| Crystal | Symmetry | Functional | Formation energy per atom [eV/atom] |
|---|---|---|---|
| monoclinic Tl3Ca2PaS6 | C2/m | r²SCAN+rVV10 | -1.57 |
| hexagonal Ti6GaSb2 | P-62m | DFT-r2SCAN | -0.53 |
| tetragonal CsRbH2 | P4/mmm | r²SCAN+rVV10 | -0.27 |
| orthorhombic ScMn5Pt6 | Cmmm | DFT-r2SCAN | -0.83 |
| ScAlGe2 | P4/mmm | DFT-r2SCAN | -0.34 |
| orthorhombic BaPdPt | Imma | DFT-r2SCAN | -0.77 |
| orthorhombic V5NiRh6 | Immm | DFT-r2SCAN | -0.38 |
| hexagonal Sc3RuIn3Sn2 | P-62m | DFT-r2SCAN | -0.51 |
| cubic NbVMoRu | F-43m | DFT-r2SCAN | -0.26 |
| C7H10O6 | P21 | r²SCAN+rVV10 | -0.59 |
| tetragonal CaCuSi | I41md | DFT-r2SCAN | -0.42 |
| cubic Pd6PtZn | Fm-3m | DFT-r2SCAN | -0.20 |